We ran r2SCAN on the (11-20) face of Co4PtNi (P6/mmm) (4.0 Å thick) and found that its electron work function is 4.90 eV.
When the (001) face of ScTiSi (P4/nmm) (14.3 Å thick) is calculated with optPBE-vdW, the electron work function is 3.40 eV.
We ran PBEsol on a (0001)-cut slab of VSn2 (~7 Å thick) and found that its electron work function is 4.29 eV.
We ran WC on the (11-20) face of ScO (R-3m) (4.9 Å thick) and found that its electron work function is 2.22 eV.